Computed values

cubic Ge in Fd3̄m, Co_Ge at the 90° Shockley partial, Burgers vector 1/6⟨112⟩, line along ⟨110⟩, glide plane (111), core structure: glide set, with the double-period reconstruction, one defect per 16.1 Å of line; DFT-r2SCAN (remark: this method missed its lab check in Si); E_b to the dislocation (E_b > 0 attractive), E_F − E_VBM = 0.02 eV 0.55 eV; E_b to the dislocation (E_b > 0 attractive), E_F − E_VBM = 0.24 eV 0.64 eV
amorphous In-Ga-Zn oxide (In:Ga:Zn = 2:1:1), O atom (bonded to 1 In, 1 Ga and 2 Zn; 3.32 Å from the defect) at an O vacancy (charge 0; the missing O was bonded to 3 In and 1 Zn; nearest metals Zn at 1.7 Å, In at 2.1 Å, In at 2.1 Å, In at 2.6 Å and In at 3.5 Å); HSE06 on r²SCAN geometries (remark: such values missed their lab check; a learned potential made the glass; the sign means little, as η is near 1); C_Q (e²qQ/h) of ¹⁷O 2.56 MHz